DFT results

HfCp2Me2 adsorbed on Si(100)-(2×1), with one OH and one H on each dimer, and every OH on the same side of the row, coverage 0.85 per nm², intact by r²SCAN+rVV10 → shortest non-bonded adsorbate C to surface H distance 2.33 angstrom, largest Hf-C bond length change, adsorbed minus free molecule 0.029 angstrom